Computed values

When ordered In₀.₂Ga₀.₈P₀.₄Sb₀.₆ [R3m] (at a pressure of 4 GPa) is calculated with DFT-PBEsol (remark: without LO-TO splitting), the highest-frequency Γ mode without LO–TO splitting is 370 cm-1.